At the a collision-limit estimate on PBE0-D3(BJ) with Lindemann falloff level, the gas-phase reaction AlCl2F → AlCl2 + F (remark: not checked against measurements) shows a log10 of an upper bound on the rate constant in s⁻¹ (300 °C, in 100 Pa of N2) of -41.4. According to a collision-limit estimate on ωB97M-V//PBE0-D3(BJ) with Lindemann falloff, the gas-phase reaction Al(C2H5)2(MeCp) → Al(C2H5)2 + MeCp (remark: not checked against measurements) has a log10 of an upper bound on the rate constant in s⁻¹ (300 °C, in 100 Pa of N2) of -10.6. According to a collision-limit estimate on ωB97M-V//PBE0-D3(BJ) with Lindemann falloff, the gas-phase reaction Al(N(CH3)2)2Cl → Al(N(CH3)2)2 + Cl (remark: not checked against measurements) has a log10 of an upper bound on the rate constant in s⁻¹ (300 °C, in 100 Pa of N2) of -30.5. According to a collision-limit estimate on ωB97M-V//PBE0-D3(BJ) with Lindemann falloff, the gas-phase reaction BHI2 → BI2 + H (remark: not checked against measurements) has a log10 of an upper bound on the rate constant in s⁻¹ (300 °C, in 100 Pa of N2) of -26.2. According to a collision-limit estimate on CCSD(T)//PBE0-D3(BJ) with Lindemann falloff, the gas-phase reaction CH3CH(CH3)NCHCHO → CH3C(CH3)NCHCHO + H (remark: not checked against measurements) has a log10 of an upper bound on the rate constant in s⁻¹ (300 °C, in 100 Pa of N2) of -13.5. At the a collision-limit estimate on ωB97M-V//PBE0-D3(BJ) with Lindemann falloff level, the gas-phase reaction Al(iPr-amd)(C2H5)2 → Al(iPr-amd)(C2H5) + C2H5 (iPr-amd: N,N'-diisopropylacetamidinate) (remark: not checked against measurements) shows a log10 of an upper bound on the rate constant in s⁻¹ (300 °C, in 100 Pa of N2) of -11.8. At the a collision-limit estimate on r2SCAN-D4//PBE0-D3(BJ) with Lindemann falloff level, the gas-phase reaction SiF3N(CH3)2 → SiF3N(CH2)(CH3) + H (remark: not checked against measurements) shows a log10 of an upper bound on the rate constant in s⁻¹ (300 °C, in 100 Pa of N2) of -16.4. According to transition-state theory on ωB97M(2)//PBE0-D3(BJ) with Lindemann falloff, the gas-phase reaction Hf(N(CH3)2)3Cp → Hf(CH3NCH2)(N(CH3)2)Cp + HN(CH3)2 (remark: the same calculation in ωB97M-V missed its lab check on main-group rates; the saddle lies below the separated products) has a log10 of an upper bound on the rate constant in s⁻¹ (300 °C, in 100 Pa of N2) of -1.3. According to a collision-limit estimate on CCSD(T)//PBE0-D3(BJ) with Lindemann falloff, the gas-phase reaction Al(CH3CH(CH2)CH3)2Cp → Al(CH3CH(CH2)CH3)2 + Cp (remark: not checked against measurements) has a log10 of an upper bound on the rate constant in s⁻¹ (300 °C, in 100 Pa of N2) of -10.4. According to a collision-limit estimate on ωB97M(2)//PBE0-D3(BJ) with Lindemann falloff, the gas-phase reaction Rh(cod)Cp → RhCp + cod (cod: 1,5-cyclooctadiene) (remark: not checked against measurements; the products need a change of spin) has a log10 of an upper bound on the rate constant in s⁻¹ (300 °C, in 100 Pa of N2) of -16.0. According to a collision-limit estimate on CCSD(T)//PBE0-D3(BJ) with Lindemann falloff, the gas-phase reaction Al(dmap)I2 → Al(dmap)I + I (dmap: 1-dimethylamino-2-propoxide) (remark: not checked against measurements) has a log10 of an upper bound on the rate constant in s⁻¹ (300 °C, in 100 Pa of N2) of -16.5. At the a collision-limit estimate on ωB97M-V//PBE0-D3(BJ) with Lindemann falloff level, the gas-phase reaction Rh(acac)(cod) → Rh(cyclo[CH2CH2CHCHCH2CHCHCH])(acac) + H (acac: acetylacetonate, cod: 1,5-cyclooctadiene) (remark: not checked against measurements) shows a log10 of an upper bound on the rate constant in s⁻¹ (300 °C, in 100 Pa of N2) of -16.2. At the a collision-limit estimate on ωB97M-V//PBE0-D3(BJ) with Lindemann falloff level, the gas-phase reaction Ni(tmeda)Cl2 → NiCl2 + tmeda (tmeda: tetramethylethylenediamine) (remark: not checked against measurements; unsure, as CCSD(T) disagrees) shows a log10 of an upper bound on the rate constant in s⁻¹ (300 °C, in 100 Pa of N2) of -2.2. At the a collision-limit estimate on CCSD(T)//PBE0-D3(BJ) with Lindemann falloff level, the gas-phase reaction Al(N(CH3)2)2(EtCp) → Al(N(CH3)2)2 + EtCp (remark: not checked against measurements) shows a log10 of an upper bound on the rate constant in s⁻¹ (300 °C, in 100 Pa of N2) of -7.5. At the a collision-limit estimate on PBE0-D3(BJ) with Lindemann falloff level, the gas-phase reaction WOI4 → WOI3 + I (remark: not checked against measurements) shows a log10 of an upper bound on the rate constant in s⁻¹ (300 °C, in 100 Pa of N2) of 3.0. According to a collision-limit estimate on PBE0-D3(BJ) with Lindemann falloff, the gas-phase reaction cyclo[C(CH(CH3)2)CH2CH2CH(CH3)CH2CH] → cyclo[C(CH(CH3)2)CH2CH2CH(CH3)CHCH] + H (remark: not checked against measurements) has a log10 of an upper bound on the rate constant in s⁻¹ (300 °C, in 100 Pa of N2) of -13.1.